Calculated properties

crystal; symmetry; theory; volume [Å³/atom]
Sc3Zn; I4/mmm; LDA; 19.4